DFT results

Q: What does one-shot HSE06 on r2SCAN+rVV10 orbitals and geometries give for a vacuum-separated Hf0.5Zr0.5O2 (001) slab containing 6 cation planes and constructed from the non-centrosymmetric orthorhombic structure (space group Pca2_1) (polar axis c, Hf and Zr in alternate planes, 1×2 cell, with 2 × (OH⁻ added on the positive face and H⁺ added on the negative face), doped with 2 La for Hf and 1 O vacancy per 53 Å² cell, dopants in the middle layers) (remark: not checked against measurements; the doped film is only metastable)?
A: The La solution energy with hexagonal La2O3 as reactant and monoclinic HfO2 as product is 0.239 eV per La.